Calculated properties

[r2SCAN+SOC] HfRu3C (space group Pm-3m, No. 221): density of states within about 0.4 eV of the Fermi energy = 0.300 states/eV per atom